First-principles data

With rev-vdW-DF2, we obtain for solid Hf(C14H24N)(C7H7) (C14H24N has SMILES Cc1c(C(C)(C)C)[n-]c(C(C)(C)C)c1C, C7H7 has SMILES C1=CC=C[CH-]C=C1) (molecular crystal, space group P212121, 4 formula units per primitive cell, hypothetical packing copied from the Zr analogue) a ρ of 1.698 g/cm^3, a shortest lattice parameter of 9.516 Å, an intermediate lattice parameter of 13.825 Å and a maximum lattice parameter, max(a, b, c) of 14.148 Å.